DFT results

## Y2Mg2O5 (space group R-3m)
r²SCAN results
D_calc: 4.44 g/cc
energy above the lowest-energy combination of other phases: 254 meV per atom
cohesive energy: 6.09 eV atom⁻¹

## Ni2SiO5 (space group P-1)
r2SCAN+U results
mean atomic volume: 9.7 Å^3/atom

## Nb2Mn3Al (space group P6_3/mmc)
r2SCAN+rVV10 results
magnetic moment per atom: 0.00 μB per atom

## FeNb5O14 (space group P-1)
HSE results
formation energy per atom: -2.60 eV atom⁻¹

## CaTcO3 (space group Pnma)
HSE results
formation energy per atom: -2.29 eV atom⁻¹

## Lu2MgHfO6 (space group P2_1/c)
r2SCANh results
formation energy per atom: -3.62 eV atom⁻¹

## Si3As2Se3 (space group P-1)
r2SCAN+rVV10 results
formation energy per atom: -0.30 eV atom⁻¹

## MoSiO5 (space group P4/mnc)
r2SCAN+rVV10 results
D_calc: 3.54 g/cc
energy above the lowest-energy combination of other phases: 50 meV per atom
cohesive energy: 6.04 eV atom⁻¹